Within r2SCAN+D3(BJ)-ATM, triclinic Ag8Cu(001) surface (space group P-1, no. 2) (6.1 Å thin film) is found to have a density of electronic states g(E) within roughly 0.2 eV on either side of the Fermi level of 0.306 states/eV per atom.
A slab cut parallel to the (10-11) plane of MgZr2 (approx. thickness 14 Å, Ca instead of the outermost Mg) was studied in WC, where its density of electronic states g(E) within roughly 0.2 eV on either side of the Fermi level equals 1.088 states/eV per atom.
Within PBEsol+SOC, hexagonal VS(11-20) surface (space group P-6m2, no. 187) (6.2 Å thin film) is found to have a density of electronic states g(E) within roughly 0.2 eV on either side of the Fermi level of 0.692 states/eV per atom, a maximum spin magnetic moment on a single atom of 1.412 Bohr magnetons and a largest magnitude of the atomic orbital moment μ_L of 0.020 Bohr magnetons.
tetragonal NiAu2 (space group I4/mmm, no. 139) was studied in PBEsol+SOC, where its density of electronic states g(E) within roughly 0.2 eV on either side of the Fermi level equals 0.850 states/eV per atom.
Within DFT-PBEsol, hexagonal Sc3Cu4Si2(10-10) surface (space group P-62m, no. 189) (11.0 Å thin film) is found to have a density of electronic states g(E) within roughly 0.2 eV on either side of the Fermi level of 0.629 states/eV per atom.
orthorhombic W2Cr(001) surface (space group Cmcm, no. 63) (4.3 Å thin film) was studied in DFT-r2SCAN, where its density of electronic states g(E) within roughly 0.2 eV on either side of the Fermi level equals 0.982 states/eV per atom.
Within DFT-r2SCAN, orthorhombic Ba2GaSe (space group Cmcm, no. 63) is found to have a density of electronic states g(E) within roughly 0.2 eV on either side of the Fermi level of 0.635 states/eV per atom.
orthorhombic TiW (space group Cmme, no. 67) was studied in TASK, where its density of electronic states g(E) within roughly 0.2 eV on either side of the Fermi level equals 1.188 states/eV per atom and its average electron speed at the Fermi level equals 3.323 10⁵ m/s.
Within DFT (LDA), the (100) surface of Sn5As4P (space group I4/mmm) (8.0 Å film) (remark: doubtful) is found to have a density of electronic states g(E) within roughly 0.2 eV on either side of the Fermi level of 0.514 states/eV per atom.
Within HSE12, hexagonal ScPtSn (space group P6_3mc, no. 186) is found to have a density of electronic states g(E) within roughly 0.2 eV on either side of the Fermi level of 0.519 states/eV per atom.
Within PBEsol+SOC, rhombohedral La2ZnVO6 (space group R-3, no. 148) is found to have a density of electronic states g(E) within roughly 0.2 eV on either side of the Fermi level of 0.487 states/eV per atom, a maximum spin magnetic moment on a single atom of 0.906 Bohr magnetons and a largest magnitude of the atomic orbital moment μ_L of 0.025 Bohr magnetons.
A (100) film of Zr2Ge (about 10 Å thick, with Hf for the outermost Zr) was studied in AM05, where its density of electronic states g(E) within roughly 0.2 eV on either side of the Fermi level equals 1.065 states/eV per atom.
Within HSE12, monoclinic Zr2Ta3Ge4(100) surface (space group P2_1/c, no. 14) (13.0 Å thin film) is found to have a density of electronic states g(E) within roughly 0.2 eV on either side of the Fermi level of 0.312 states/eV per atom.
Within BLYP, the (110) surface of YTi2Ru3 (space group P4/mmm) (4.4 Å film) (remark: doubtful) is found to have a density of electronic states g(E) within roughly 0.2 eV on either side of the Fermi level of 0.967 states/eV per atom.
rhombohedral Sn3BiTe4(10-10) surface (space group R-3m, no. 166) (5.3 Å thin film) was studied in DFT-r2SCAN, where its density of electronic states g(E) within roughly 0.2 eV on either side of the Fermi level equals 0.271 states/eV per atom.
monoclinic Pt2GeSi2(010) surface (space group P2_1/m, no. 11) (5.4 Å thin film) was studied in HSEsol+SOC, where its density of electronic states g(E) within roughly 0.2 eV on either side of the Fermi level equals 0.253 states/eV per atom.
Within DFT-r2SCAN, tetragonal V5Sb4(110) surface (space group I4/m, no. 87) (6.9 Å thin film) is found to have a density of electronic states g(E) within roughly 0.2 eV on either side of the Fermi level of 0.602 states/eV per atom.
Within DFT-PBEsol, orthorhombic Ag2AsS3(010) surface (space group Imm2, no. 44) (22.8 Å thin film) is found to have a density of electronic states g(E) within roughly 0.2 eV on either side of the Fermi level of 0.381 states/eV per atom.
MgHf2Ir3 (space group P4/mmm) was studied in MGGAC, where its density of electronic states g(E) within roughly 0.2 eV on either side of the Fermi level equals 0.382 states/eV per atom.
Within vdW-DF, tetragonal SrCa2Ga2(100) surface (space group I4/mmm, no. 139) (14.5 Å thin film) is found to have a density of electronic states g(E) within roughly 0.2 eV on either side of the Fermi level of 0.808 states/eV per atom.
Within DFT-PBEsol, MnPd4Al5 (space group P4/mmm) is found to have a density of electronic states g(E) within roughly 0.2 eV on either side of the Fermi level of 0.448 states/eV per atom, a spin polarisation in the vicinity of the Fermi level of -31.81 % and a maximum spin magnetic moment on a single atom of 1.242 Bohr magnetons.
A slab cut parallel to the (100) plane of Hf2IrSi2 (film thickness ~8 Å, plane indexed on the ordered lattice, Ru replacing the outermost Ir atoms) was studied in vdW-DF2, where its density of electronic states g(E) within roughly 0.2 eV on either side of the Fermi level equals 0.627 states/eV per atom.
Within r2SCAN+D3(BJ), a freestanding sheet of rhombohedral HfTe2 (space group R-3m, no. 166) (thickness of 3 layers) is found to have a density of electronic states g(E) within roughly 0.2 eV on either side of the Fermi level of 0.171 states/eV per atom.
Within DFT-r2SCAN, a (001) film of Ni8Ga2Sb (about 11 Å thick (on the ordered crystal's own axes)) is found to have a density of electronic states g(E) within roughly 0.2 eV on either side of the Fermi level of 0.866 states/eV per atom.